{"compound": "tetragonal LaRu2GeP", "space_group": "I4mm, No. 107", "method": "r²SCAN+SOC", "density of states within about 0.4 eV of the Fermi energy [states/eV per atom]": 0.396}
{"compound": "InSiS3", "system": "neutral Si on the In site (SiIn) in a sheet, 30-atom cell", "method": "v2-sregTM", "remark": "doubtful", "electron affinity (EA) [eV]": 4.7}
{"compound": "(100) orthorhombic MnAl surface", "space_group": "Pmma, No. 51", "system": "21.3 Å film", "method": "vdW-DF-cx", "calculated band gap E_g [eV]": 0.0}
{"compound": "Ba2SrAg2", "space_group": "P4/mbm", "system": "neutral Sr-on-Ag antisite, 30-atom cell", "method": "hybrid DFT (HSE06)", "density of states within about 0.4 eV of the Fermi energy [states/eV per atom]": 0.728}